r2SCAN run on monoclinic Ga2O3, chromium at the gallium position, octahedral Ga site, charge +1, 2 unpaired electrons finished: on-site force constant of Cr along the softest direction = 22.3 eV/Å², on-site force constant of Cr along the intermediate principal axis = 23.7 eV/Å², on-site spring constant k_max of chromium in the direction of greatest stiffness = 26.1 eV/Å²
r2SCAN run on cubic BP, chromium at the boron position, charge -1 finished: diagonal element of the isotropic on-site force-constant matrix of Cr = 26.6 eV/Å²
HSE06 run on wurtzite AlN, chromium interstitial, charge +3, 3 unpaired electrons finished: on-site force constant of Cr along the softest direction = 21.2 eV/Å², on-site force constant of Cr along the intermediate principal axis = 25.4 eV/Å², on-site spring constant k_max of chromium in the direction of greatest stiffness = 27.5 eV/Å²
HSE06 run on diamond (C), substitutional chromium, charge -1, 1 unpaired electron (remark: rough, as its electronic state depends on the k-points) finished: on-site force constant of Cr along the softest direction = 40.2 eV/Å², on-site force constant of Cr along the intermediate principal axis = 40.2 eV/Å², on-site spring constant k_max of chromium in the direction of greatest stiffness = 44.1 eV/Å²
HSE06 run on zinc blende InP, chromium at the indium position, neutral, 3 unpaired electrons (remark: its small supercell probably lowers the symmetry; rough, as its electronic state depends on the k-points; rough, as an atom is too loosely held to be harmonic) finished: on-site force constant of Cr along the softest direction = 8.8 eV/Å², on-site force constant of Cr along the intermediate principal axis = 9.1 eV/Å², on-site spring constant k_max of chromium in the direction of greatest stiffness = 9.8 eV/Å²